At the r²SCAN+rVV10 level, a shorted capacitor of polar (Pca21) Hf0.5Zr0.5O2 (111) between Ni(111) electrodes (6 cation planes thick, ordered alloy, fcc Ni strained to fit the film, abrupt single-domain model, polarization counted from cubic fluorite, at the interface that the polarization points away from) (remark: not checked against measurements) shows an O(film)–Ni(electrode) contacts per unit interface area of 13.3 per nm², a shortest O(film)–Ni(electrode) distance of 1.94 Å, an average contact length d_avg from oxygen in the film to nickel in the electrode of 2.04 Å, a Zr(film)–Ni(electrode) contacts per unit interface area of 15.5 per nm², a shortest Zr(film)–Ni(electrode) distance of 2.85 Å and an average contact length d_avg from zirconium in the film to nickel in the electrode of 3.10 Å.